DFT results

tetragonal ordered PbZr0.5Ti0.5O3 in P4mm, no. 99, -2% uniaxial strain along [110]
functional: DFT (PBEsol)
mean ε_trans: 0.918 %

rhombohedral MoTiLi2O6 in R3, no. 146
functional: DFT (PBE)
V/N: 10.4 Å3/atom

Hf3Co3Ge2Si in P-62m
functional: DFT (PBE)
remark: doubtful
magnetic moment per atom: 0.08 μ_B/atom

rhombohedral ordered Sc0.6In0.2Al0.2N in R3m, no. 160
functional: r2SCAN+rVV10
V/N: 10.9 Å3/atom

Ta2CrN3 in P-62m
functional: DFT (PBE)
V/N: 10.8 Å3/atom

GdCoAl4 in Pmma
functional: PBE+U
magnetic moment per atom: 1.19 μ_B/atom

monoclinic GaIn2Se2S in Cm, no. 8, +2.4% biaxial strain in the (100) plane, other dimensions held
functional: PBE+D3(BJ)
average nearest-neighbor distance: 2.542 Å
distance from indium to the closest atom in its first coordination shell: 2.555 Å
longest In bond length in the first coordination shell: 2.780 Å

monoclinic Ni3Pd4Co3 in Cm, no. 8, -2.4% uniaxial strain along [100]
functional: DFT-LDA
electronic DOS in a window of about ±0.2 eV centered on the Fermi energy: 1.224 states/eV per atom
degree of spin polarisation around EF: -74.02 %
maximum local spin moment: 1.822 μB

rhombohedral Al2GaYO6 in R32, no. 155, +2% biaxial strain in the (0001) plane
functional: DFT (PBE)
εzz (z normal to the (0001) plane): -1.381 %

tetragonal InRu2Ti in P4/mmm, no. 123
functional: DFT (PBEsol)
V/N: 15.1 Å3/atom

rhombohedral TaZrCSi in R3m, no. 160
functional: DFT (PBEsol)
formation energy per atom: -0.61 eV atom⁻¹

Co3Ni3Cu2 in Pmm2, +1% biaxial strain in the (100) plane
functional: PET-OMat-S (machine-learned potential)
energy relative to the unstrained structure: 2.345 meV per atom
mean in-plane normal stress in the tension-positive convention: 3.345 GPa